4H-carborundum, Fe substitutional on Si (Fe_Si), 4H structure, defect on Si_h with net charge +2 and 2 unpaired electrons, carrier scattering not included, 1e20 defects per cm³, mean over crystal directions; r2SCAN + T-matrix and Boltzmann transport (remark: this method missed its lab check on dopants that give free carriers; leaves out scattering by the defect's spin or reorientation); lattice thermal conductivity κL at 300 K in the mass-only approximation for defect scattering 283 W m⁻¹ K⁻¹
IGZO (R3m), Nb substitutional on Ga (Nb_Ga), ordered model, q = +2, n_def = 1×10²⁰ cm⁻³, without phonon-carrier scattering; HSE06 (partly with r2SCAN force constants) + T-matrix and Boltzmann transport (remark: the same calculation in r2SCAN missed its lab check on dopants that give free carriers; the defect's scattering is probably a little low; the real, disordered material conducts heat much less well); c-axis lattice thermal conductivity κL at 300 K 16.6 W m⁻¹ K⁻¹
wurtzite gallium mononitride (P6_3mc), Cr substitutional on Ga (Cr_Ga), neutral defect with 3 unpaired electrons, concentration 1 × 10²⁰ cm⁻³, directionally averaged; PBEsol (partly with r2SCAN force constants) + T-matrix and Boltzmann transport (remark: the same calculation in r2SCAN missed its lab check; leaves out scattering by the defect's spin or reorientation; from a small supercell, whose images affect the defect strongly; the force constants are rough; sensitive to a small gap between the defect's levels); lattice thermal conductivity κL at 300 K for a boundary mean free path of 20 nm 17.5 W m⁻¹ K⁻¹; lattice thermal conductivity κL at 300 K for a boundary mean free path of 100 nm 39.8 W m⁻¹ K⁻¹; lattice thermal conductivity κL at 300 K for a boundary mean free path of 1000 nm 68.6 W m⁻¹ K⁻¹
β-Si3N4 (P63/m), interstitial Pt, neutral, averaged over directions; PBEsol (partly with r2SCAN force constants) + T-matrix and Boltzmann transport (remark: the same calculation in r2SCAN missed its lab check; may not be converged in the phonon mesh; the change in the bonds probably reaches beyond the atoms calculated; this method makes the pure crystal's conductivity far too high); 300 K lattice thermal conductivity at a defect density of 1E17 cm-3 162 W m⁻¹ K⁻¹; lattice component of the thermal conductivity at 300 K with 1 × 10¹⁸ defects per cm³ 159 W m⁻¹ K⁻¹; lattice thermal conductivity κl (300 K, 1e19 defects/cm³) 139 W m⁻¹ K⁻¹; lattice thermal conductivity κL (300 K, 1e20 defects/cm³) 81.2 W m⁻¹ K⁻¹; lattice thermal conductivity at 300 K for a defect concentration of 1 × 10²¹ cm⁻³ 22.5 W m⁻¹ K⁻¹
alpha-gallia, P substitutional on O (P_O), charge state +5, off-site P (interstitial–vacancy-like), free-carrier scattering neglected, defect concentration 1×10²⁰ cm⁻³, directionally averaged; PBEsol (partly with r2SCAN force constants) + T-matrix and Boltzmann transport (remark: the same calculation in r2SCAN missed its lab check on dopants that give free carriers; the defect's scattering is probably a little low); κ_lat at 300 K with the defect modeled as a pure force-constant perturbation 9.43 W m⁻¹ K⁻¹
C (Fd-3m), W on C's site, charge -1, 1 unpaired electron, no free-carrier scattering; PBEsol (partly with r2SCAN force constants) + T-matrix and Boltzmann transport (remark: the same calculation in r2SCAN missed its lab check on dopants that give free carriers; leaves out scattering by the defect's spin or reorientation; rough, as its electronic state depends on the k-points; rough, as its distortion may be an artifact of one k-point; the force constants are rough; sensitive to a small gap between the defect's levels); 300 K lattice thermal conductivity at a defect density of 1E17 cm-3 2280 W m⁻¹ K⁻¹; lattice component of the thermal conductivity at 300 K with 1 × 10¹⁸ defects per cm³ 2040 W m⁻¹ K⁻¹; lattice thermal conductivity κl (300 K, 1e19 defects/cm³) 1230 W m⁻¹ K⁻¹; lattice thermal conductivity κL (300 K, 1e20 defects/cm³) 345 W m⁻¹ K⁻¹